formula; symmetry; case; method; result
TiCu; Amm2; -; r²SCAN; density of states within about 0.2 eV of the Fermi level 0.945 states/eV per atom
PbO; -; free-standing 2D crystal, +1% uniaxial strain along a shortest lattice vector; rev-vdW-DF2; electron affinity 2.14 eV